DFT results

crystal, theory, remark, reaction energy (each species adsorbed separately) [eV]
reaction RuCp(CO)2* → RuCp(CO)* + CO* on Ru(10-11), r2SCAN+rVV10//rev-vdW-DF2, this method puts whole depositions too far uphill, -0.36
splitting of CH3CO* into co-products CH3* and CO* on the (110) face of molybdenum, rev-vdW-DF2, not checked against measurements, 0.00